At the r²SCAN ΔSCF on r²SCAN+rVV10 geometries level, an N atom (in C6H16NSi; bonded to 2 C and Si; accepting an H bond from O) of the adsorbed product of the step O-H* + SiMe3(NEt2) → O-SiMe2(NEt2)* + CH4 on amorphous SiO2 bearing 4.1 OH groups per square nanometer (adsorbed at a surface density of 0.69 × 10¹⁴ per cm²) (remark: not checked against measurements; one small patch, and a learned potential made the glass; the surface is metastable, as it has a lower form; the product may have lower forms) shows a core-level N 1s binding-energy shift (relative to N bonded to 2 C and Si in gaseous SiMe3(NEt2)) of 0.70 eV, an initial-state part of the N 1s shift (relative to N bonded to 2 C and Si in gaseous SiMe3(NEt2)) of 1.46 eV and a final-state (screening) part of the N 1s shift (relative to N bonded to 2 C and Si in gaseous SiMe3(NEt2)) of -0.76 eV. According to HSE06 ΔSCF on r²SCAN geometries, a silicon antisite on the nitrogen site (Si_{N}) in beta-silicon nitride (charge -1, on the N site with 3 Si at 1.73 to 1.74 Å, atom: N with 3 Si at 1.69 to 1.77 Å, 2.8 Å from the defect) (remark: such values missed their lab check) has a core-level N 1s binding-energy shift (relative to the same site in the perfect crystal) of -1.08 eV and a core-level N 1s binding-energy shift (relative to the mean over N's sites in the perfect crystal) of -0.98 eV.